DFT results

* Cu2CdSiSeS3 (Cm): HSE06 calculated Eg^dir 2.14 eV, calculated band gap with SOC 2.12 eV
* CuBe3BS5 (C2221): HSE06 calculated Eg^dir 3.53 eV
* SbAs9Cl26 (P1, No. 1): HSE06 calculated Eg^dir 2.25 eV
* Na2ThBr6 (Pnnm, No. 58): HSE06 calculated Eg^dir 5.45 eV